First-principles data

Si(100)-(2×1), with one Cl on each dimer atom, C atom (in CH2O2; bonded to H and 2 O, and to Si of the surface) of reacted HCOOH (inserted into a surface Si-Si bond), coverage 0.85 per nm²; r2SCAN on r2SCAN+rVV10 geometries (remark: other products may be lower); Bader charge of C (ground state) 0.44 e; Bader charge of C (with the core hole, counting its charge) -0.28 e; adsorbate's gain of Bader electrons with the core hole (which overstates the charge transfer) 0.40
polar Pca2₁ Hf₀.₅Zr₀.₅O₂ containing Mg on 6.25% of cation sites together with compensating O-site vacancies on 3.12% of O sites, (001) thin film under +2% biaxial strain, one quasirandom Hf₁₅Zr₁₅Mg₂O₆₂ supercell; r2SCAN (remark: not checked against measurements); lattice constant a 5.341 Å; lattice constant b 5.157 Å; lattice constant c 5.036 Å
a-In–Ga–Zn–O with cation ratio In:Ga:Zn = 3:2:1, O atom (bonded to 3 In; 3.93 Å from the defect) at an O vacancy holding one H (charge -1; as H on metal; the missing O was bonded to 2 In and 1 Zn; nearest metals In at 2.0 Å, Zn at 2.3 Å, In at 2.5 Å, Ga at 2.8 Å and Ga at 3.4 Å); HSE06 on r2SCAN geometries (remark: such values missed their lab check; a learned potential made the glass; it may ionize in a larger cell; metals trap two of the electrons, and in HSE06 such forms are almost never as stable as charge +1); quadrupole coupling C_Q of ¹⁷O 4.92 MHz
TiSi grain boundary (FeB structure type, asymmetric, 56°, planes (5 1̄ 2)/(2 1̄ 1̄)); PBEsol (remark: not checked against measurements; a lower structure may exist); grain boundary energy 1.58 J/m²